DFT results

Formula, Space group, Theory, Volume [Å³/atom]
tetragonal BaO, "P4/nmm, #129", r2SCAN, 20